At the PET-OMAD-S (machine-learned potential) level, trihafnium tetranitride (space group I-43d) shows an energy of formation of -1.6 eV per atom.
According to DFT (LDA), ordered Sn₀.₅Ge₀.₂₅Si₀.₂₅O₂ (space group Pm) (remark: doubtful: it includes the strain energy of another functional's geometry) has an energy of formation of -2.2 eV per atom.
At the rSCAN level, Ge₂SbGaTe₅ (space group P3m1) (remark: doubtful: it includes the strain energy of another functional's geometry) shows an energy of formation of -0.1 eV per atom.
According to DFT-PBEsol, cubic perovskite strontium titanium oxide has an energy of formation of -3.3 eV per atom. In experiments on it, the formation enthalpy is -1672.4 kJ/mol (298 K).
According to DFT-PBEsol, CaMnCoP₂ (space group I-4m2) has an energy of formation of -0.9 eV per atom.
At the DFT-PBE level, Pb₆SnTe₇ (space group R-3) (remark: doubtful: it includes the strain energy of another functional's geometry) shows an energy of formation of -0.4 eV per atom.
According to TPSS, Li₂ZrSeO₆ (space group R3) (remark: doubtful: it includes the strain energy of another functional's geometry) has an energy of formation of -1.9 eV per atom.
According to LAK, monoclinic WO3 (space group P21/c) (remark: doubtful: it includes the strain energy of another functional's geometry) has an energy of formation of -2.4 eV per atom. Measurements on it find a formation enthalpy of -200 kcal/mol.
According to MACE-MPA-0+D3(BJ) (machine-learned potential), Y2SnTiO6 (space group R32) has an energy of formation of -2.9 eV per atom.
According to PET-MAD-S 1.6 (machine-learned potential), ordered AlP₀.₅As₀.₅ (space group Ima2) has an energy of formation of -0.7 eV per atom.
According to DFT-PBEsol, Cu₃Au₂Ag₃Sn₄ (space group P2/m) (remark: doubtful: it includes the strain energy of another functional's geometry) has an energy of formation of 0.0 eV per atom.
According to PET-OMat-S+D3(BJ) (machine-learned potential), wurtzite BAs (space group P63mc) has an energy of formation of 0.0 eV per atom.
According to SCAN, PtCdPb (space group P-43m) has an energy of formation of -0.3 eV per atom.
According to DFT (LDA), FeB₂N₃ (space group R32) (FM) (remark: doubtful: it includes the strain energy of another functional's geometry) has an energy of formation of -0.7 eV per atom.
According to DFT (LDA), In₂AlAs₃ (space group I-4m2) has an energy of formation of -0.3 eV per atom.
According to SevenNet-0 (machine-learned potential), vanadium(II) selenide (space group P6₃/mmc) (remark: not the ground state) has an energy of formation of -0.5 eV per atom.
According to PW91, Ag2TaNbO6 (space group R3) (remark: doubtful: it includes the strain energy of another functional's geometry) has an energy of formation of -2.0 eV per atom.
According to DFT-PBE, Sr₂RuO₂S₂ (space group I4/mmm) (remark: doubtful: it includes the strain energy of another functional's geometry) has an energy of formation of -1.6 eV per atom.
According to DFT (r2SCAN), ordered In₀.₇₅Ga₀.₂₅P (space group Cm) (remark: doubtful: it includes the strain energy of another functional's geometry) has an energy of formation of -0.4 eV per atom.
At the rev-vdW-DF2 level, Zn2Ge3Cu3O8 (space group P4mm) shows an energy of formation of -0.9 eV per atom.
At the PET-OMAD-S (machine-learned potential) level, HfSi7C8 (space group Pm) shows an energy of formation of -0.2 eV per atom.
According to MS2, Ge₂Ga₂Se₅ (space group P-3m1) (remark: doubtful: it includes the strain energy of another functional's geometry) has an energy of formation of -0.3 eV per atom.
According to DFT-PBEsol, LaTi₂BiO₆ (space group R32) has an energy of formation of -2.8 eV per atom.
At the DFT-PBEsol level, YScLa₂O₆ (space group P-3m1) shows an energy of formation of -3.2 eV per atom.
At the DFT-PBE level, Ag₃Cd₃Sn₂ (space group Pmm2) (remark: doubtful: it includes the strain energy of another functional's geometry) shows an energy of formation of 0.1 eV per atom.
According to PET-OMat-S (machine-learned potential), ThGa (space group Pnma) has an energy of formation of -0.5 eV per atom.
According to BLYP, WVO₄ (space group Cmmm) (remark: doubtful: it includes the strain energy of another functional's geometry) has an energy of formation of -2.4 eV per atom.
According to PET-OMat-S (machine-learned potential), HgCd2S2Se (space group P3m1) has an energy of formation of -0.5 eV per atom.
According to DFT (LDA), ordered Rb₀.₅Na₀.₅PbCl₃ (space group P4/mmm) has an energy of formation of -1.4 eV per atom.
At the DFT (r2SCAN) level, ordered Al₀.₅Sc₀.₂₅In₀.₂₅N (space group I-4m2) shows an energy of formation of -1.1 eV per atom.
According to rev-vdW-DF2, GeSe (space group P63mc) has an energy of formation of -0.1 eV per atom. When GeSe (Pnma) is measured, the formation enthalpy is -50.3 kJ/mol (298.15 K, fluorine combustion calorimetry).
At the MACE-MPA-0 (machine-learned potential) level, Hf₂NO (space group R-3m) shows an energy of formation of -2.1 eV per atom.